When SiGeO4 [P21] (-1.5% biaxial strain in the (001) plane) is calculated with HSE, the calculated band gap is 6.22 eV.